r2SCAN+rVV10 predicts that a free-standing (-111) slab of monoclinic (P21/c) ZrO2 with 6 cation layers (no surface passivation, Sc incorporated on Zr sites of the second cation layer from the top, 2 per 44 Å² cell along with 1 oxygen vacancy) (remark: not checked against measurements; includes a move of the O vacancy to the surface) has a mean Δ bond vector, doped vs undoped, in cation layer 1 from the dopant-side face of 0.82 angstrom, a mean Δ bond vector, doped vs undoped, in cation layer 2 from the dopant-side face of 0.33 angstrom, a mean Δ bond vector, doped vs undoped, in cation layer 3 from the dopant-side face of 0.16 angstrom, a mean Δ bond vector, doped vs undoped, in cation layer 4 from the dopant-side face of 0.08 angstrom, a mean Δ bond vector, doped vs undoped, in cation layer 5 from the dopant-side face of 0.05 angstrom and a mean Δ bond vector, doped vs undoped, in cation layer 6 from the dopant-side face of 0.03 angstrom.
r2SCAN on r2SCAN+rVV10 geometries predicts that a surface Hf atom (bonded to 4 O and 2 F, and to As of the adsorbate; 1.0 Å below the adsorbate-free surface's top heavy atom) beside intact adsorbed AsH3 on fluorinated monoclinic HfO2(001), with 7.6 bridging F per nm² (coverage 0.95 per nm²) (remark: one of several forms of this termination; the surface is metastable, as it has a lower form) has an initial-state Bader charge of Hf (no core hole) of 2.61 e and a Hf Bader charge (core-hole state, incl. hole charge) of 2.74 e.
r2SCAN gives lanthanum solute at the Σ3[1-10](112) symmetrical tilt grain boundary in body-centered cubic molybdenum (one impurity atom per 0.73 nm²) (remark: only its sign was checked against measurements) an effect of solute on work of separation, per solute atom, Rice-Wang (positive = cohesion-enhancing, negative = embrittling), ground-state solute site on either fracture surface of -4.38 eV and a segregation-induced change in ideal work of fracture per unit area, solute at its most stable site on either fracture surface of -0.96 J/m².
PBE0-D3(BJ)//ωB97X-D3(BJ) predicts that the reactant complex of the gas-phase abstraction Cu(iPr-amd) + NH2 → Cu(CH3CH(CH2)NC(CH3)NCH(CH3)CH3) + NH3 (doublet; iPr-amd: N,N'-diisopropylacetamidinate) (remark: not checked against measurements) has an enthalpy relative to the separated reactants at 298 K of -243.8 kJ mol⁻¹.